Calculated properties

## CaMgPt2Ga in I-4m2, No. 119
r2SCAN results
width of hyperbolic range: 0.00 eV
mean interband ε2 from 800 to 2500 nm: 27

## ZrNbB4 in Immm, No. 71
r2SCAN results
width of hyperbolic range: 0.00 eV
mean interband ε2 from 800 to 2500 nm: 30

## Nb3VSn2C2 in P3m1, No. 156
r2SCAN results
width of hyperbolic range: 0.00 eV
mean interband ε2 from 800 to 2500 nm: 38

## BaZn2Ge2 in I4/mmm, No. 139
r2SCAN results
width of hyperbolic range: 0.00 eV
mean interband ε2 from 800 to 2500 nm: 22

## TiTaMo in P3m1, No. 156
r2SCAN results
width of hyperbolic range: 0.00 eV
mean interband ε2 from 800 to 2500 nm: 56

## ZrTiGe in P-62m, No. 189
r2SCAN results
width of hyperbolic range: 0.00 eV
mean interband ε2 from 800 to 2500 nm: 32

## KThPt2Sb2 in P-3m1, No. 164
r²SCAN+rVV10 results
width of hyperbolic range: 0.41 eV
mean interband ε2 from 800 to 2500 nm: 14

## Ir2AuZn8 in Cmmm, No. 65
r2SCAN results
width of hyperbolic range: 0.00 eV
mean interband ε2 from 800 to 2500 nm: 41

## Sr2Ga2Sn3 in C2/m, No. 12
r2SCAN results
width of hyperbolic range: 0.00 eV
mean interband ε2 from 800 to 2500 nm: 35

## Nb2P in Pnma, No. 62
r2SCAN results
width of hyperbolic range: 0.00 eV
mean interband ε2 from 800 to 2500 nm: 51

## LaAgO3 in R-3c
r2SCAN results
width of hyperbolic range: 0.00 eV
mean interband ε2 from 800 to 2500 nm: 11

## ScPd14Cu in P4/mmm
r2SCAN results
width of hyperbolic range: 0.00 eV
mean interband ε2 from 800 to 2500 nm: 54

## FeCo4Ni4 in I4/mmm, No. 139
r2SCAN results
width of hyperbolic range: 0.00 eV
mean interband ε2 from 800 to 2500 nm: 36

## SbTe3 in C2/m, No. 12
r²SCAN+rVV10 results
width of hyperbolic range: 0.00 eV
mean interband ε2 from 800 to 2500 nm: 37

## NiPd2As4 in C2/m, No. 12
r2SCAN results
width of hyperbolic range: 0.00 eV
mean interband ε2 from 800 to 2500 nm: 48

## LaY3Rh4 in R-3m, No. 166
r2SCAN results
width of hyperbolic range: 0.00 eV
mean interband ε2 from 800 to 2500 nm: 34

## LaTl2Sn in P4/mmm, No. 123
r2SCAN results
width of hyperbolic range: 0.00 eV
mean interband ε2 from 800 to 2500 nm: 46

## Mg6Zn2Al in Immm, No. 71
r2SCAN results
width of hyperbolic range: 0.00 eV
mean interband ε2 from 800 to 2500 nm: 76

## SrAu2Al in Pnma, No. 62
r2SCAN results
width of hyperbolic range: 0.00 eV
mean interband ε2 from 800 to 2500 nm: 43

## Ni5GaTe2 in I4/mmm, No. 139
r²SCAN+rVV10 results
width of hyperbolic range: 0.00 eV
mean interband ε2 from 800 to 2500 nm: 34

## YRh2Ge2 in P4/nmm, No. 129
r2SCAN results
width of hyperbolic range: 0.00 eV
mean interband ε2 from 800 to 2500 nm: 39

## Mg2AgGe2 in P4/mbm, No. 127
r2SCAN results
width of hyperbolic range: 0.00 eV
mean interband ε2 from 800 to 2500 nm: 16

## Ba2Pd4InSn in P-3m1
r2SCAN results
width of hyperbolic range: 0.00 eV
mean interband ε2 from 800 to 2500 nm: 13

## CaLa3Mg2 in P4/mmm, No. 123
r2SCAN results
width of hyperbolic range: 0.00 eV
mean interband ε2 from 800 to 2500 nm: 43

## LaMgIn4O8 in R3m, No. 160
r2SCAN results
width of hyperbolic range: 0.00 eV
mean interband ε2 from 800 to 2500 nm: 1.2

## Mg8PtCu2 in C2/m
r2SCAN results
width of hyperbolic range: 0.00 eV
mean interband ε2 from 800 to 2500 nm: 42

## La6As3Te2Se in C2/m, No. 12
r²SCAN+rVV10 results
width of hyperbolic range: 0.00 eV
mean interband ε2 from 800 to 2500 nm: 3.7

## Ba2Pd4Ga3Sn in P-4m2, No. 115
r2SCAN results
width of hyperbolic range: 0.00 eV
mean interband ε2 from 800 to 2500 nm: 40

## CaMg4Ag2 in Cmmm
r2SCAN results
width of hyperbolic range: 0.00 eV
mean interband ε2 from 800 to 2500 nm: 33

## Ir2Zn3Sn2 in P63/mmc, No. 194
r2SCAN results
width of hyperbolic range: 0.00 eV
mean interband ε2 from 800 to 2500 nm: 31

## La5RhZn2 in Pbam, No. 55
r2SCAN results
width of hyperbolic range: 0.00 eV
mean interband ε2 from 800 to 2500 nm: 45

## ZrVB4 in P6/mmm, No. 191
r2SCAN results
width of hyperbolic range: 0.00 eV
mean interband ε2 from 800 to 2500 nm: 30